According to r2SCAN+rVV10, an F atom (bonded to Nb; accepting an H bond from O; one of 4 alike) of intact adsorbed NbF5 on α-cristobalite SiO2(101) surface with 4.9 single silanol groups per nm² (θ = 0.61 nm⁻²) has a bond length d(F-Nb) of 1.90 Å, a H···A hydrogen-bond length (accepted from O) of 1.95 Å and a vertical position with respect to the top non-H surface atom prior to adsorption of 1.2 Å.